Calculated properties

2H-tungsten ditelluride
functional: r²SCAN+rVV10
total (electronic + ionic) dielectric constant: 15.1

bismuth triborate (C2)
functional: DFT-HSE06
E_f: -2.15 eV per atom

LuCuZnAl (F-43m)
functional: DFT-PBEsol
electrical resistivity at 300 K: 9.9 uOhm cm

KSr2Cu2Cl2 (P-6m2)
functional: DFT-r2SCAN
theoretical density: 3.59 g/cm3
energy above the convex hull of competing phases: 22 meV per atom
E_coh: 3.39 eV per atom
density of states at the Fermi energy: 0.32 per eV per atom

SrSeBr (P2₁/c)
functional: DFT-r2SCAN
calculated E_P at the smallest direct gap: 6.19 eV

CsNb₃O₈ (Cmcm)
functional: r²SCAN+rVV10
E_f: -2.88 eV per atom

K2ZnF4 (I4/mmm)
functional: DFT-r2SCAN
high-frequency relative permittivity: 2.10
frequency of the lowest-lying optical mode: 108 cm-1
highest zone-centre vibrational frequency including the LO shift: 479 cm-1
total width of the hyperbolic bands: 218 cm-1
ω_min of the polar optical modes: 120 cm-1

Cs₂PbI₂Br₂ (I4/mmm)
functional: DFT-r2SCAN
minimum vertical gap E_g,dir of the model's initial r²SCAN bands: 2.35 eV